Calculated properties

## V_S + 2H defect close to the a-HfO₂/1L-WS₂ interface, 1.5 Å into the monolayer WS2 from interface 1
TASK results
remark: one site in one model; the passivant doesn't stay bonded at the defect; its depth differs with its charge; the same calculation in HSE06 missed its lab check
ε(+2/+1) − E_VBM (monolayer WS₂): 1.28 eV
ε(+1/0) − E_VBM (monolayer WS₂): 1.45 eV